## Magnéli phase V4O7, start: HSE06
DFT (HSE06) results
HSE06 band gap before the G0W0 quasiparticle correction: 0.92 eV

## CaCoF6 (R-3), start: HSE06
DFT (HSE06) results
HSE06 band gap before the G0W0 quasiparticle correction: 3.66 eV

## ZnMnTi2O6 (R3, No. 146), start: HSE06
DFT (HSE06) results
HSE06 band gap before the G0W0 quasiparticle correction: 3.46 eV

## Mg2MnWO6 (R3, No. 146), start: HSE06
DFT (HSE06) results
HSE06 band gap before the G0W0 quasiparticle correction: 3.22 eV